First-principles data

## Ta4N3 (space group I4/mmm), Ag on Ta's site, vacancy-ordered rock-salt structure, the lowest of the inequivalent sites
RPBE on r2SCAN geometries results
remark: not checked against measurements
solution energy of Ag relative to bulk Ag and bulk Ta: 2.67 eV

## F_O in amorphous In-Ga-Zn-O (In:Ga:Zn = 1:1:2), original local environment of the O site: 2 In at 2.04 and 2.17 Å, 2 Zn at 2.07 and 2.10 Å
DD-PBE0 results
remark: a learned potential made the glass; not checked against measurements; one site in one model
reaction energy for filling the oxygen vacancy with ½F2 (charge state 0 → +1, Fermi level at the CBM, negative if favorable): -3.61 eV

## pristine TiN(100), C atom (in CH3; bonded to 3 H, and to Ti of the surface) of the adsorbed product of the step AlMe3 → AlMe2* + Me*, adsorbed at an areal density of 0.86/nm²
PBEsol ΔSCF on r2SCAN+rVV10 geometries results
remark: not checked against measurements; the program warned about the relaxation's electronic state; the product may have lower forms
vacuum-referenced C 1s BE shift (adsorbate-free substrate's work function added) from the vapor-phase AlMe3 value for C with bonds to 3 H and Al: -3.58 eV

## antimonselite (antimony(III) selenide), aluminum-on-antimony substitution, Wyckoff 4c, CN = 5 (Se), d_avg = 2.84 Å
DD-RSH-CAM results
remark: a further charge may be stable
stable dopant charge state q (the only one): 0.00 e